First-principles data

GaN [P63mc], wurtzite structure, in biaxial tension in (10-10), equal strains in the plane, free along its normal / DFT-r2SCAN / distance between the Ga-N neighbours that the load stretches most (at 0% biaxial strain) 1.955 Å / distance between the Ga-N neighbours that the load stretches most (at 0.8% biaxial strain) 1.966 Å / distance between the Ga-N neighbours that the load stretches most (at 2% biaxial strain) 1.983 Å / distance between the Ga-N neighbours that the load stretches most (at 4% biaxial strain) 2.016 Å / distance between the Ga-N neighbours that the load stretches most (at 6% biaxial strain) 2.051 Å / distance between the Ga-N neighbours that the load stretches most (at 8% biaxial strain) 2.091 Å